## Ti5TaAl2C4 in P3m1
r2SCAN results
calculated energy band gap: 0.00 eV

## Ni2PrSi2 in I4/mmm, #139
PBE results
remark: doubtful
magnetic moment per atom: 0.39 Bohr magnetons per atom